Calculated properties

r²SCAN+D3(BJ) gives triclinic ordered BeI₁.₂₅Br₀.₇₅ (P1) a longest distance from Br to its first shell of neighbours of 2.195 Å.